crystal, space group, case, theory, remark, result
TaN, P-62m, "vacancy-mediated migration of Bi, occupying the Ta lattice site, associated with a missing Ta atom", PBEsol on r²SCAN geometries, the same calculation in r2SCAN missed its lab check; may not be converged with the cell's size, Q at fixed vacancy concentration 4.71 eV
wurtzite ZnO, P63mc, "N on O's site next to a vacancy of Zn, net spin 2 μB at charge +1 and 1 μB at charge 0, in a metastable form at charge +1", r2SCAN meta-GGA, "one charge is never the lowest (negative U); such barriers missed their lab check, and real ones can be far lower", "classical hole-capture energy barrier from the crossing of the configuration-coordinate curves, initial charge 0 0.00 eV"
H impurity at the Σ27 (115)/[1-10] symmetric tilt grain boundary in fcc Cu, -, "interstitial occupancy, solute areal density of 1.0×10¹⁴ cm⁻²", r²SCAN + Landauer transport, this method missed its lab check on pure metals' clean boundaries; may depend on the cell's size; may not be converged; the boundary changed form in its last relaxation, excess specific resistance relative to the clean boundary 0.024 fΩ m²; ASR (area-specific resistance) 0.146 fΩ m²; mean electron reflection probability 14.1 %; specific Landauer conductance (per unit area) 0.9702 ×10¹⁵ S/m²
BiSbTe₃, P2/m, "Ta_Sb, ordered phase of the alloy", r²SCAN+rVV10, the spin is unsure, "no. of unpaired electrons for defect charge +2 0.0; no. of unpaired electrons for defect charge +1 1; no. of unpaired electrons for defect charge 0 2; local magnetic moment on the Ta atom in charge state +1, within its PAW sphere 0.66 μB; local magnetic moment on the Ta atom in charge state 0, within its PAW sphere 1.06 μB"